r2SCAN+rVV10 gives an N atom (bonded to 3 F, and to Hf of the surface) of intact adsorbed NF3 on amorphous HfO2 with 6.7 F atoms/nm² (adsorbed at a surface density of 0.84 × 10¹⁴ per cm²) (remark: one small patch, and a learned potential made the glass; the surface is metastable, as it has a lower form; at best metastable, as a reacted form is lower) a shortest N–F bond length of 1.36 Å, a d_max(N–F) of 1.38 Å, a nitrogen–hafnium bond distance to the surface of 2.68 Å and a height h above the top non-H atom of the adsorbate-free slab of -1.3 Å.